The reaction MeOH → OMe* + H* (dissociative adsorption) on clean TiO2(110) surface of rutile (1.15 nm² surface cell) was studied in r²SCAN+rVV10 (remark: sensitive to the slab's thickness), where its Bader net atomic charge on the reacting Ti atom, transition state equals 2.37 e and its Bader net atomic charge on the reacting H atom, transition state equals 0.63 e.

The reaction WF6 → WF5* + F* (dissociative adsorption) on bare TiN(100) (1.16 nm² cell) was studied in r²SCAN+rVV10 (remark: its electronic state is in doubt), where its Bader net atomic charge on the reacting Ti atom, transition state equals 1.90 e, its Bader net atomic charge on the reacting N atom, transition state equals -1.76 e, its Bader net atomic charge on the reacting W atom, transition state equals 2.53 e and its Bader net atomic charge on the reacting F atom, transition state equals -0.73 e.